Q: What does r²SCAN give for NbTaK$_2$O$_6$ (space group P4mm)?
A: The formation energy is -2.85 eV per atom.